Computed values

Crystal & Space group & System & Method & Remark & Valence band maximum below the vacuum level [eV] \\
\hline
Bi3 Cl1 I1 Na1 O3 S1(001) & No. 11 & - & r2SCAN+rVV10 & - & 6.4 \\
HoOF & Pnma & (100) surface & DFT-r2SCAN & 4f levels left out & 6.5 \\
Cd13 S12 Te1(4-1-32) & No. 148 & - & r2SCAN+rVV10 & - & 5.4 \\
Ag3 As1 Se4(010) & No. 31 & - & r2SCAN+rVV10 & - & 5.3 \\
metatelluric acid (H2TeO4) & No. 14 & (100) surface plane & r2SCAN+D4 & - & 8.0 \\
Be1 Ge1 Mg1 O4(010) & No. 62 & - & DFT-r2SCAN & - & 5.3 \\
Be1 Te2 Zn1(010) & No. 33 & - & r2SCAN+rVV10 & - & 5.4 \\
Na2MoTe4O12 & C2/c & (110) surface & DFT-r2SCAN & - & 5.9 \\
Ag1 Cd1 Ga1 Te3(010) & No. 8 & - & DFT-r2SCAN & - & 5.3 \\
Ba2MgCl6 & P-3 & (0001) surface & r2SCAN+rVV10 & - & 7.0 \\
tantala (Ta2O5) & No. 141 & (001) surface plane & DFT-r2SCAN & - & 5.9 \\
Al2 Ga2 Ge1 Sb2 Te1(30-1) & No. 5 & - & r2SCAN+rVV10 & - & 5.0 \\